Computed values

We ran r²SCAN on Tl3La2Br15 (R32) and found that its density is 2.70 g/cm³, its energy above competing phases is 53 meV/atom and its cohesive energy is 2.93 eV/atom.
We ran r2SCAN+rVV10 on wolframite InO4Ta (#13) and found that its density is 8.30 g/cm³, its energy above competing phases is -62 meV/atom and its cohesive energy is 6.41 eV/atom.
When trigonal Br2Pb (#164) is calculated with r2SCAN+rVV10, the density is 5.78 g/cm³ and the cohesive energy is 3.04 eV/atom. Experimentally, Br2Pb (Pnma) has a density of 6.66 g/cm³ (given as specific gravity) and a cohesive energy of 2.42 eV per atom (heats of formation).
We ran r²SCAN on K2NiO2 (I4/mmm) and found that its density is 2.86 g/cm³, its energy above competing phases is -30 meV/atom and its cohesive energy is 3.74 eV/atom.
We ran r²SCAN on tetragonal Au2Mg (#139) and found that its density is 13.17 g/cm³, its energy above competing phases is 6 meV/atom, its cohesive energy is 3.32 eV/atom and its states at Fermi level is 0.29 per eV per atom.
We ran GGA-PBE on orthorhombic AgAuF7 (#74) and found that its density is 4.38 g/cm³, its energy above competing phases is 5 meV/atom and its cohesive energy is 2.53 eV/atom.
We ran r2SCAN+U on triclinic Ca2CoFeO6 (#2) and found that its density is 4.54 g/cm³, its energy above competing phases is 54 meV/atom and its states at Fermi level is 0.04 per eV per atom.
When Y2HfPt3 (Immm) is calculated with r²SCAN, the density is 12.59 g/cm³, the cohesive energy is 6.57 eV/atom and the states at Fermi level is 0.513 per eV per atom.
When double perovskite O6RuSr2Tb is calculated with r²SCAN, the density is 6.40 g/cm³ and the energy above competing phases is -20 meV/atom.
When SrBiO2Cl (Cmmm) is calculated with r2SCAN+rVV10, the density is 6.05 g/cm³, the energy above competing phases is 34 meV/atom and the cohesive energy is 4.56 eV/atom.
We ran GGA-PBE on breithauptite (NiSb) and found that its density is 8.49 g/cm³, its cohesive energy is 3.98 eV/atom and its states at Fermi level is 0.55 per eV per atom. When NiSb (P63/mmc) is measured, the density is 8.23 g/cm³ (hexagonal).
We ran r²SCAN on ScRhBi (Pnma) and found that its density is 9.61 g/cm³, its energy above competing phases is 93 meV/atom, its cohesive energy is 4.56 eV/atom and its states at Fermi level is 0.44 per eV per atom.
We ran GGA-PBEsol on LaRh3ZnSi (P-6m2) and found that its density is 9.04 g/cm³ and its states at Fermi level is 0.57 per eV per atom.
When monoclinic FeMoSe4Ti (#8) is calculated with r²SCAN, the density is 6.14 g/cm³, the energy above competing phases is 168 meV/atom, the cohesive energy is 4.29 eV/atom and the states at Fermi level is 0.08 per eV per atom.
We ran r2SCAN+U on tetragonal O6Sr2TiV (#139) and found that its density is 5.24 g/cm³ and its energy above competing phases is 7 meV/atom.
When monoclinic LiNaO3Si (#4) is calculated with r²SCAN, the density is 2.64 g/cm³, the energy above competing phases is 2 meV/atom and the cohesive energy is 5.28 eV/atom.
We ran r²SCAN on Sr2CePtO6 (C2/m) and found that its density is 7.11 g/cm³, its energy above competing phases is 6 meV/atom and its cohesive energy is 5.64 eV/atom.
We ran GGA-PBE on Li2AsF5 (P42) and found that its density is 1.89 g/cm³, its energy above competing phases is 76 meV/atom and its cohesive energy is 3.97 eV/atom.
When cubic MnNbRu2 (#225) is calculated with r²SCAN, the density is 9.82 g/cm³, the cohesive energy is 5.88 eV/atom and the states at Fermi level is 0.77 per eV per atom.
When orthorhombic C3Ti2V (#71) is calculated with r²SCAN, the density is 5.22 g/cm³, the energy above competing phases is 22 meV/atom, the cohesive energy is 6.98 eV/atom and the states at Fermi level is 0.34 per eV per atom.
When tetragonal Si2U3 (#127) is calculated with r²SCAN, the density is 11.69 g/cm³, the cohesive energy is 5.42 eV/atom and the states at Fermi level is 1.19 per eV per atom. Experiment gives Si2U3 (P4/mbm) a density of 12.2 g/cm³ (ε, tetragonal).
We ran r2SCAN+rVV10 on orthorhombic BaCuS3Y (#63) and found that its density is 4.69 g/cm³, its energy above competing phases is -62 meV/atom and its cohesive energy is 5.33 eV/atom.
We ran r²SCAN on cubic BaNaNbO6Tc (#216) and found that its density is 5.83 g/cm³ and its cohesive energy is 5.85 eV/atom.
We ran r2SCAN+U on CaMoTeO6 (P-421m) and found that its density is 4.60 g/cm³ and its energy above competing phases is 55 meV/atom.